Formula, Symmetry, Case, Functional, Result
hexagonal Zr3Ti2Si3, P6_3/mcm, (0001) facet, PBEsol, surface energy per unit area 2.2 J/m2
cubic PdSi64, P-43m, -, r2SCAN, calculated density 2.43 g/cc; decomposition energy (negative if stable) 27 meV per atom; cohesive energy 4.65 eV atom⁻¹
triclinic Sr3Al3N5, P-1, -, HSE06, theoretical band-gap energy 3.4 eV
orthorhombic Ba(AsF6)(BF4), Pnma, -, r2SCAN, atomic volume 15 Å³/atom
monoclinic Cu2IrO5, C2/c, (100) facet, r2SCAN, H2O adsorption energy (r2SCAN) -0.88 eV; NH3 adsorption energy (r2SCAN) -1.30 eV; r2SCAN adsorption energy difference (H2O minus NH3) 0.42 eV
MgNi5As2, Immm, -, r2SCAN, atomic volume 13 Å³/atom
triclinic Ca16Mg7ReBi16, P1, -, r2SCAN+rVV10, shear modulus G 21 GPa; elastic modulus (E) 51 GPa
tetragonal BiIn3Te2, I4/mmm, (110) facet, r2SCAN, surface energy per unit area 0.2 J/m2
orthorhombic Al5Sb3Te3, Pmm2, (010) facet, r2SCAN+rVV10, surface energy per unit area 0.7 J/m2
hexagonal Mg2In, P-62m, (11-20) facet, r2SCAN, surface energy per unit area 0.7 J/m2
monoclinic PdGeTe4, P2/m, -, HSE06 with spin-orbit coupling, theoretical band-gap energy 0.0 eV
rhombohedral BaGe7P12, R-3, -, r2SCAN+rVV10, net magnetic moment μ 0.0 Bohr magnetons per atom